Simulation summary

r2SCAN meta-GGA predicts that RhMgNaH6 [F-43m] has a B/G of 1.53, a longitudinal elastic wave velocity (v_l) of 5.54 km s⁻¹, a transverse speed of sound of 3.27 km s⁻¹, an average elastic wave velocity v_m of 3.62 km s⁻¹, a θ_D of 524 K and a κ_ph,min of 1.6 W/m-K.
r2SCAN meta-GGA gives MnCa3N3 [Cmcm] a B/G of 1.70, a longitudinal elastic wave velocity (v_l) of 7.08 km s⁻¹, a transverse speed of sound of 4.07 km s⁻¹, an average elastic wave velocity v_m of 4.52 km s⁻¹, a θ_D of 543 K and a κ_ph,min of 1.4 W/m-K.
r2SCAN meta-GGA predicts that AlRh6Fe [C2/m] (remark: metallic, and in good metals electrons carry most of the heat) has a B/G of 2.18, a longitudinal elastic wave velocity (v_l) of 6.04 km s⁻¹, a transverse speed of sound of 3.22 km s⁻¹, an average elastic wave velocity v_m of 3.60 km s⁻¹, a θ_D of 449 K and a κ_ph,min of 1.2 W/m-K.
r2SCAN meta-GGA predicts that Fe2Rh4ZnGa [P4/mmm] (remark: metallic, and in good metals electrons carry most of the heat) has a B/G of 2.03, a longitudinal elastic wave velocity (v_l) of 5.92 km s⁻¹, a transverse speed of sound of 3.23 km s⁻¹, an average elastic wave velocity v_m of 3.60 km s⁻¹, a θ_D of 452 K and a κ_ph,min of 1.2 W/m-K.